Calculated properties

crystal  space group  case  theory  remark  result
tetragonal Ga6Sn (101) surface  No. 125  9.4 Å thick film  HSE  -  N(E) within ~0.2 eV of EF 0.371 states/eV per atom
orthorhombic Ag2In (010) surface  No. 62  8.4 Å thick film  rev-vdW-DF2  doubtful  N(E) within ~0.2 eV of EF 0.308 states/eV per atom
tetragonal LaUAs2  No. 123  -  r²SCAN  -  N(E) within ~0.2 eV of EF 1.045 states/eV per atom; average Fermi velocity 1.629 10⁵ m/s; degree of spin polarisation around EF 79.85 %; largest atomic spin magnetic moment 2.458 μB
Mn2Rh3Sb  P-3m1  -  GGA-PBEsol  -  N(E) within ~0.2 eV of EF 0.615 states/eV per atom; degree of spin polarisation around EF -3.40 %; polycrystalline shear modulus in the Voigt-Reuss-Hill approximation 35.32 GPa; VRH Young's modulus 99.95 GPa; elastic constant C11 303.9 GPa; elastic constant C12 153.4 GPa
hexagonal Rh2Zn4GeSi (11-20) surface  No. 187  8.1 Å thick film  GGA-PBEsol  doubtful: the cells may differ in a second way, such as a distortion that only some of them made, so their differences needn't come from the stated change  N(E) within ~0.2 eV of EF 0.282 states/eV per atom
orthorhombic ordered Zr0.4Ti0.6N (010) surface  No. 71  6.6 Å thick film  LDA  doubtful  N(E) within ~0.2 eV of EF 0.460 states/eV per atom
YPd2Si  P63/mmc  (10-10) surface, 7.3 Å film  r²SCAN  -  N(E) within ~0.2 eV of EF 0.722 states/eV per atom
tetragonal Sc4BBi2 (001) surface  No. 139  22.4 Å thick film  r2SCAN+SOC  -  N(E) within ~0.2 eV of EF 0.724 states/eV per atom